Compound	Symmetry	Case	Functional	Remark	Result
In4AuCu	P4/mmm	-	DFT (r2SCAN)	-	density of states within about 0.2 eV of the Fermi energy 0.325 states/eV per atom
Ni2Ge	P63/mmc	+1% isotropic strain within the (11-20) plane	DFT (LDA)	-	density of states within about 0.2 eV of the Fermi energy 0.618 states/eV per atom; strain energy 2.130 meV atom⁻¹; average in-plane stress (tensile positive) 2.642 GPa
RbH2PO3S	Cm	-	MS0	-	electron effective mass m* 0.45 m0
Ca2SnF8	C2/m	+0.75% shear strain between [010] and [001]	DD-RSH-CAM	-	calculated Eg (direct) 11.41 eV
Sr2MnO2F2	I4/mmm	on the lattice of Sr2CuO2F2	hybrid DFT (HSE06)	-	density of states within about 0.2 eV of the Fermi energy 0.076 states/eV per atom; spin polarisation in the vicinity of the Fermi level -34.14 %
RbTaOI2Br2	C2	-	rSCAN	doubtful: it includes the strain energy of another functional's geometry	enthalpy of mixing ΔH_mix from the C2 end members RbTaOBr4 and RbTaOI4 -0.155 meV atom⁻¹
MoZr	P4/nmm	-	rev-vdW-DF2	-	atomic volume 18.7 Å3/atom
ordered CuAl0.5Ga0.5Cl4	C2	-	PET-OMat-S (machine-learned potential)	-	K0 6 GPa